DFT results

With PBEsol ΔSCF on r2SCAN+rVV10 geometries, we obtain for a surface Ni atom (bonded to 6 Al and 3 Ni, and to N of the adsorbate; 0.2 Å below the adsorbate-free surface's top heavy atom; one of 2 alike) beside reacted NF3 (split into N (on Al and Ni) and 3 × F (on Al)) on NiAl(110) (clean surface) (coverage 1.08 per nm²) (remark: its lab check passed, but had no case like this; other products may be lower) a Ni 2p3/2 binding energy (referenced to the Fermi level, calibrated to one measured line) of 852.63 eV and an E_B(Ni 2p3/2) − E_B(substrate Ni 2p3/2) of -0.24 eV. With PBEsol ΔSCF on r2SCAN+rVV10 geometries, we obtain for a surface Ni atom (bonded to 4 Si, and to C of the adsorbate; level with the adsorbate-free surface's top heavy atom) beside reacted acetic acid (split into C2H3O (on Ni and Si) and OH (on Si)) on pristine NiSi(010) in the Pnma setting with b as the smallest lattice parameter (coverage 0.89 per nm²) (remark: its lab check passed, but had no case like this; the thin slab distorts; the surface is metastable, as it has a lower form; its calibration, in a metal, may not carry over; other products may be lower) a Ni 2p3/2 binding energy (referenced to the Fermi level, calibrated to one measured line) of 852.91 eV.